DFT results

r2SCAN meta-GGA predicts that Cu4 Mg1 Sn1 (C2/m) has a mean distance from the Mg site to its 12 nearest neighbours of 2.745 Å.